{"formula": "α-Al2O3", "sg": "R-3c", "case": "Ca on Al's site next to N on O's site, charge +1, spin 1/2, about C1 symmetry", "xc": "r2SCAN on HSE06 geometries", "remark": "this charge is never the stable one", "net spin on all the Al atoms [electrons]": 0.03, "net spin on all the Ca atoms [electrons]": 0.00, "net spin on all the N atoms [electrons]": 0.58, "net spin on all the O atoms [electrons]": 0.40}